Computed values

PbSnS$_{2}$ in Amm2, (001) in-plane biaxial strain of -1%
functional: optB88-vdW
remark: doubtful: the k-points may have missed a band edge, or a crossing of bands
calculated lowest direct bandgap: 1.027 eV